First-principles data

According to ωB97M-V//r2SCAN+rVV10, AlMe3 adsorbed on hydroxylated wurtzite ZnO(10-10), with 3.0 terminal OH, 3.0 bridging OH and 3.0 H2O per nm² (coverage 0.75 per nm², intact) (remark: not checked against measurements; counts from the monomer, though the vapour can be largely dimers; a bond of the surface opens) has an Ead (negative values indicate attraction to the surface) of -1.59 eV.